First-principles data

Task: estimate the r2SCAN meta-GGA result for triclinic Sc<sub>4</sub>MgLi<sub>2</sub>Ge<sub>2</sub>Si<sub>6</sub>O<sub>24</sub> [P-1, no. 2].
Answer: bulk modulus 76 GPa

Q: What does r2SCAN meta-GGA give for ZnSc6N4 [I4/mmm]?
A: The bulk modulus is 146 GPa.

Q: What does r²SCAN+rVV10 give for monoclinic Ag<sub>2</sub>Te<sub>17</sub> [C2, no. 5]?
A: The bulk modulus is 26 GPa.

Task: estimate the r2SCAN meta-GGA result for rhombohedral GeSi<sub>2</sub> [R-3m, no. 166].
Answer: bulk modulus 89 GPa

Q: What does r²SCAN+rVV10 give for monoclinic As<sub>2</sub>Se<sub>3</sub> [P2<sub>1</sub>, no. 4]?
A: The bulk modulus is 19 GPa.
As measured, As2Se3 (amorphous) has a bulk modulus of 14 GPa.

Task: estimate the r²SCAN+rVV10 result for orthorhombic Ag<sub>2</sub>SiSeS<sub>2</sub> [Cmc2<sub>1</sub>, no. 36].
Answer: bulk modulus 56 GPa

Q: What does r2SCAN meta-GGA give for cubic Au<sub>3</sub>La<sub>3</sub>As<sub>4</sub> [I-43d, no. 220]?
A: The bulk modulus is 85 GPa.

Task: estimate the r²SCAN+D4 result for rhombohedral SiI<sub>2</sub> [R-3m, no. 166].
Answer: bulk modulus 16 GPa